We ran PBEsol on monoclinic LaLuTa2O8 in C2 (ε_biax = -3.6% in the (100) plane, all other strains zero) and found that its hole mass (harmonic mean over directions) is 2.332 m_e, its energy relative to the unstrained cell is 42.69 meV/atom and its mean in-plane stress, positive in tension is -15.88 GPa.
We ran SevenNet-l3i5 (machine-learned potential) on hexagonal WSnSe4 in P-6m2 (remark: doubtful: it includes the strain energy of another functional's geometry) and found that its energy of formation is -0.26 eV/atom.
We ran r²SCAN on orthorhombic GaAl4P5 in Imm2 (ε_[010] = -1%, uniaxial) and found that its longest distance from Ga to its first shell of neighbours is 2.369 Å.
We ran revPBE on cubic cobalt monosilicide in Fm-3m and found that its density of states within about 0.2 eV of the Fermi level is 0.713 states/eV per atom.
When SnCuO2 in P4/nmm is calculated with r²SCAN+D3(BJ), the density of states within about 0.2 eV of the Fermi level is 0.363 states/eV per atom.
We ran PBE on Cd3Hg3SSe5 in P3m1 and found that its density is 6.387 g/cm³, its mean distance to the nearest neighbour is 2.668 Å, its lattice constant a is 4.373 Å, its lattice constant c is 21.45 Å and its mean distance from the Hg site to its 4 nearest neighbours is 2.690 Å.
When orthorhombic K2NiFeF7 in Imma is calculated with PBE+U, the lattice constant a is 7.608 Å, the lattice constant b is 10.68 Å and the lattice constant c is 8.049 Å.
We ran SevenNet-0 (machine-learned potential) on trigonal K2Ge2Si2O7 in P-3m1 and found that its lowest optical phonon at the zone centre (negative if imaginary) is 57.60 cm⁻¹.